DFT results

C₃₅H₃₀BrFN₄O₄ [P1] by r2SCAN+rVV10 shifted to the HSE06 gap → long-wavelength limit of the optical refractive index n_∞ 1.74, high-frequency dielectric constant ε_∞ 3.04, RI at 589 nm 1.80, Δn(λ → ∞) 0.199, Δn at 589 nm 0.259, Abbe coefficient 16